First-principles data

r2SCAN gives Sc2HfP2 [P4/mbm] a nearest neighbours (Sc–P) of 2.65 Å and a nearest neighbours (Hf–P) of 2.67 Å.

r2SCAN+rVV10 predicts that Li2HgGeSe4 [I-42m, No. 121] has a nearest neighbours (Ge–Se) of 2.36 Å, a nearest neighbours (Li–Se) of 2.50 Å and a nearest neighbours (Hg–Se) of 2.68 Å.

r2SCAN+rVV10 gives K2Bi2SnSe6 [P-31m, No. 162] a nearest neighbours (Sn–Se) of 2.72 Å, a nearest neighbours (Bi–Se) of 2.95 Å and a nearest neighbours (K–Se) of 3.34 Å.

r2SCAN predicts that La2CuPdO6 [P2_1/c, No. 14] has a nearest neighbours (Cu–O) of 1.99 Å, a nearest neighbours (Pd–O) of 2.03 Å and a nearest neighbours (La–O) of 2.41 Å.